Computed values

Co2MnIn intermetallic (Fm-3m, cubic) by HSE06 hybrid DFT (remark: doubtful) -> formation energy -0.16 eV/atom
francium silver bismuth chloride (Fr2AgBiCl6) (Fm-3m, cubic) by r2SCAN+D3(BJ)-ATM -> formation energy -1.62 eV/atom